Computed values

| Formula | Symmetry | Case | Functional | Result |
|---|---|---|---|---|
| Bi2CoMnO6 | P21/c | - | r2SCAN meta-GGA | ρ 8.95 g/cm^3; E_coh 4.44 eV/atom |
| CsKPt3Se4 | Fdd2, orthorhombic | - | r2SCAN+rVV10 | ρ 7.30 g/cm^3; E_hull (compound itself excluded from the hull) 32 meV atom⁻¹; E_coh 4.20 eV/atom |
| TlBaCuS3 | Cmcm, orthorhombic | - | r2SCAN meta-GGA | ρ 5.94 g/cm^3; E_hull (compound itself excluded from the hull) 84 meV atom⁻¹; E_coh 3.76 eV/atom |
| CsLuHf2O6 | Immm, orthorhombic | - | r2SCAN+rVV10 | ρ 7.31 g/cm^3; E_coh 7.10 eV/atom |
| florenskyite (TiFeP) | - | spin-unpolarized | r2SCAN meta-GGA | ρ 6.18 g/cm^3; E_coh 5.21 eV/atom; N(EF) 0.80 per eV per atom |
| Tl2Cu2SiSe4 | Ibam, orthorhombic | - | r2SCAN+rVV10 | ρ 7.01 g/cm^3; E_coh 3.59 eV/atom |
| HfSeS | P3m1, trigonal | - | r2SCAN meta-GGA | ρ 6.42 g/cm^3; E_hull (compound itself excluded from the hull) 2 meV atom⁻¹ |
| Zn2Si2BN5 | P21, monoclinic | - | r2SCAN meta-GGA | ρ 4.80 g/cm^3; E_hull (compound itself excluded from the hull) 144 meV atom⁻¹; E_coh 5.15 eV/atom |